Computed values

r2SCAN+rVV10 gives the band of the antisymmetric Si-O stretch of O bonded to two Si (one mode per cell) at the reacting site after the step O-H* + SiMe3(NMe2) → O-SiMe3* + HNMe2 on α-cristobalite SiO2(101) with 4.9 single silanols per nm² (1.6 nm² cell) (remark: not checked against measurements; the product may have lower forms) an IR intensity per cell with the field normal to the surface of 330 km/mol.